Calculated properties

polar orthorhombic (Pca21) ZrO2 with Ga on 6.25% of the cation sites and Ta on 6.25% of the cation sites, stress-free, one quasi-random Zr28Ga2Ta2O64 cell, uniform polarization reversal through the tetragonal structure | PBEsol (remark: not checked against measurements) | ferroelectric switching barrier 24.5 meV per formula unit | end-point energy difference of the switching path (final minus initial) at fixed dopant arrangement 2.4 meV per formula unit | spontaneous polarisation along c, taken as half the switched charge 49.6 μC/cm²
wurtzite AlN co-doped with Mg (4.17% of cation sites) and Hf (4.17% of cation sites), stress-free, one quasi-random Al44Mg2Hf2N48 cell, lowest unconstrained path found for polarization reversal in 48 formula units | LDA (remark: not checked against measurements) | ferroelectric switching barrier 88.3 meV per formula unit
La,Y-codoped polar orthorhombic (Pca2_1) Hf0.5Zr0.5O2 with La on 3.12% and Y on 3.12% of the cation sites and compensating vacancies on 1.56% of the O sites, stress-free, one quasi-random Hf15Zr15LaYO63 cell, lowest unconstrained path found for polarization reversal in 32 formula units | r²SCAN+rVV10 (remark: not checked against measurements) | ferroelectric switching barrier 40.7 meV per formula unit
Pca2₁ ZrO2 with 3.12% Ca on cation sites, compensated by vacancies on 1.56% of O sites, (111) film at -1% biaxial strain, one quasi-random Zr31CaO63 cell, lowest unconstrained path found for polarization reversal in 32 formula units | PBEsol (remark: not checked against measurements) | ferroelectric switching barrier 26.5 meV per formula unit
orthorhombic Pca2_1 ZrO2:Y (6.25% of cation sites) with compensating vacancies on 1.56% and additional uncompensated vacancies on 3.12% of the O sites, stress-free, one quasi-random Zr30Y2O61 cell, uniform polarization reversal with oxygen crossing the cation planes, through Pbcm | r²SCAN (remark: not checked against measurements) | ferroelectric switching barrier 138.2 meV per formula unit | end-point energy difference of the switching path (final minus initial) at fixed dopant arrangement 20.4 meV per formula unit | spontaneous polarisation along c, taken as half the switched charge 68.2 μC/cm²
B-substituted wurtzite Al0.75Sc0.25N (8.33% cation-site substitution), (0001) film at -3% biaxial strain, one quasi-random Al32Sc12B4N48 cell, uniform polarization reversal through the layered hexagonal structure | HSE06 on r²SCAN+rVV10 geometries (remark: not checked against measurements) | ferroelectric switching barrier 339.9 meV per formula unit
Sc-substituted wurtzite GaN (41.7% cation-site substitution), (0001) film at +2% biaxial strain, one quasi-random Ga28Sc20N48 cell, lowest unconstrained path found for polarization reversal in 48 formula units | r²SCAN+rVV10 (remark: not checked against measurements) | ferroelectric switching barrier 59.9 meV per formula unit
Pca2₁ HfO2 with 3.12% Sr on cation sites, compensated by vacancies on 1.56% of O sites, stress-free, one quasi-random Hf31SrO63 cell, uniform polarization reversal with oxygen crossing the cation planes, through Pbcm | LDA (remark: not checked against measurements) | ferroelectric switching barrier 160.9 meV per formula unit | end-point energy difference of the switching path (final minus initial) at fixed dopant arrangement -0.2 meV per formula unit | spontaneous polarisation along c, taken as half the switched charge 65.4 μC/cm²